DFT results

monoclinic HfO2 (P21/c), S on O's site next to a vacancy of O, charge -1, spin 1/2, on the O site with 3 Hf at a mean 2.08 Å and the O site with 3 Hf at a mean 2.08 Å, about C1 symmetry, nucleus: Hf with 7 O at 2.07 to 2.26 Å, 3.09 Å from the atom with the most spin by HSE06 (remark: hardly checked against measurements for such a metal; this charge is never the stable one; the orbital term is left out, and may be large; the isotropic part lacks core polarization) -> principal ¹⁷⁷Hf hyperfine value (smallest in size) -3.57 MHz, principal ¹⁷⁷Hf hyperfine value (middle in size) -20.7 MHz, principal ¹⁷⁷Hf hyperfine value (largest in size) -25.4 MHz